Calculated properties

Ti3IrRh2 intermetallic in P4/mmm, Nb substitutional on Ti (next to 8 Rh and 4 Ti), 1 of 12 replaced by v2-sregTM → density of states within about 0.4 eV of the Fermi energy 0.961 states/eV per atom
Y2Pt3PdGa4 intermetallic in P-4m2, neutral missing Y atom, 30 atoms/cell by HSE06 → density of states within about 0.4 eV of the Fermi energy 0.463 states/eV per atom